First-principles data

PET-OMAD-S (machine-learned potential) run on Mo2PtC in P-3m1, trigonal, (10-10) surface plane, 10.0-Å-thick slab finished: surface formation energy = 2.13 J/m^2
PET-OMAD-S (machine-learned potential) run on Mg2Ag3In in P-3m1, trigonal, (10-10) surface plane, 8.1-Å-thick slab finished: surface formation energy = 0.87 J/m^2
HSE06 run on TiPtNiZn in I-4m2, (100) surface, 7.6 Å film (remark: doubtful: it includes the strain energy of another functional's geometry) finished: surface formation energy = 2.16 J/m^2
MACE-MPA-0 (machine-learned potential) run on AgZn2Ga in P4/mmm, tetragonal, (110) surface plane, 9.6-Å-thick slab finished: surface formation energy = 0.42 J/m^2
SG4 run on ordered Cs0.5K0.5C in Pnma, orthorhombic, (010) surface plane, 11.7-Å-thick slab (remark: doubtful: it includes the strain energy of another functional's geometry) finished: surface formation energy = 0.22 J/m^2
AM05 run on PdNi2Sn4 in R-3m, (0001) surface, 8.9 Å film (remark: doubtful: it includes the strain energy of another functional's geometry) finished: surface formation energy = 0.99 J/m^2
LDA run on V5Mo2 in C2/m, monoclinic, (100) surface plane, 4.5-Å-thick slab (remark: doubtful: it includes the strain energy of another functional's geometry) finished: surface formation energy = 3.29 J/m^2
LDA run on In5As2Sb3 in C2/m, (110) surface, 7.8 Å film (remark: doubtful: it includes the strain energy of another functional's geometry) finished: surface formation energy = 0.48 J/m^2
HSE06 run on Y2PtIn in P4/mmm, tetragonal, (110) surface plane, 7.5-Å-thick slab (remark: doubtful: it includes the strain energy of another functional's geometry) finished: surface formation energy = 1.03 J/m^2
PBEsol run on orthorhombic YNiO3, (001) surface plane, 7.7-Å-thick slab finished: surface formation energy = 1.42 J/m^2
HSE06 run on V4AuAlC2 in P-6m2, hexagonal, (11-20) surface plane, 5.8-Å-thick slab (remark: doubtful: it includes the strain energy of another functional's geometry) finished: surface formation energy = 2.79 J/m^2
HSE06 run on Mg3Hf3Zr in P63/m, hexagonal, (0001) surface plane, 4.9-Å-thick slab (remark: doubtful: it includes the strain energy of another functional's geometry) finished: surface formation energy = 1.29 J/m^2
HISS run on Ta6Cr5Mn in Immm, (001) surface, 6.5 Å film (remark: doubtful: it includes the strain energy of another functional's geometry) finished: surface formation energy = 1.54 J/m^2
r2SCAN+D3(BJ) run on BeZnSe2 in Pmc21, (010) surface, 6.6 Å film finished: surface formation energy = 0.61 J/m^2
MACE-MPA-0 (machine-learned potential) run on Ca5LaN4 in C2/m, (100) surface, 15.2 Å film finished: surface formation energy = 0.45 J/m^2
PBEsol+SOC run on Mn2Ga2Sn in P-3m1, (0001) surface, 5.0 Å film finished: surface formation energy = 1.48 J/m^2
PET-MAD-S 1.6 (machine-learned potential) run on Si2CGe in Cm, monoclinic, (010) surface plane, 5.0-Å-thick slab finished: surface formation energy = 1.33 J/m^2
BEEF-vdW run on Fe5As in Cmmm, orthorhombic, (010) surface plane, 5.9-Å-thick slab (remark: doubtful: it includes the strain energy of another functional's geometry) finished: surface formation energy = 2.74 J/m^2
Buckingham (force field) run on TiO2 in Pnma, orthorhombic, (001) surface plane, 9.0-Å-thick slab finished: surface formation energy = 0.73 J/m^2 [experiment: TiO2 (rutile, P42/mnm): mean surface energy = 2.2 J/m² (surface enthalpy)]
r2SCAN+SOC run on RhPt3 in I4/mmm, tetragonal, (100) surface plane, 9.7-Å-thick slab (remark: doubtful: it includes the strain energy of another functional's geometry) finished: surface formation energy = 2.20 J/m^2
N12 run on TaNbIn in I4mm, tetragonal, (100) surface plane, 5.2-Å-thick slab (remark: doubtful: it includes the strain energy of another functional's geometry) finished: surface formation energy = 2.26 J/m^2
PET-OMat-S (machine-learned potential) run on Ca6AgGa5 in Cmmm, (010) surface, 23.0 Å film finished: surface formation energy = 0.61 J/m^2
r2SCAN+D4 run on ordered CdS0.2Te0.8 in Cm, monoclinic, (010) surface plane, 9.0-Å-thick slab (remark: doubtful: it includes the strain energy of another functional's geometry) finished: surface formation energy = 0.35 J/m^2
r2SCAN run on Tl2HSBr in P21/m, monoclinic, (100) surface plane, 12.0-Å-thick slab finished: surface formation energy = 0.11 J/m^2
LDA run on RbK2P in Fm-3m, cubic, (110) surface plane, 16.8-Å-thick slab (remark: doubtful: it includes the strain energy of another functional's geometry) finished: surface formation energy = 0.34 J/m^2
HSE06 run on RbScTe2 in R-3m, (11-20) surface, 10.6 Å film finished: surface formation energy = 0.38 J/m^2
HSE06 run on WMo9 in P4/mmm, (110) surface, 8.9 Å film (remark: doubtful: it includes the strain energy of another functional's geometry) finished: surface formation energy = 3.33 J/m^2
BEEF-vdW run on Pt5Al in C2/m, monoclinic, (100) surface plane, 11.5-Å-thick slab (remark: doubtful: it includes the strain energy of another functional's geometry) finished: surface formation energy = 1.54 J/m^2
r2SCAN+D4 run on K4InBr5 in I4/m, tetragonal, (001) surface plane, 9.8-Å-thick slab finished: surface formation energy = 0.16 J/m^2
PET-OMat-S (machine-learned potential) run on Pd4As in P-421c, tetragonal, (001) surface plane, 11.3-Å-thick slab finished: surface formation energy = 1.30 J/m^2
HSE06 run on Mg2CdZnTe4 in R3m, (11-20) surface, 11.2 Å film finished: surface formation energy = 0.28 J/m^2
r2SCAN run on Ta3MnRu2 in P4/mmm, (110) surface, 4.3 Å film finished: surface formation energy = 2.55 J/m^2